Computed values

[RPBE] RhSi (space group Pnma), P on Si's site near Si on Rh's site (remark: not checked against measurements): E_f − E_f(P_Rh) = -0.17 eV